## RhIrIn2 (space group Fm-3m)
r2SCAN results
remark: with spin-orbit coupling
formation energy with respect to competing phases: 52 meV/atom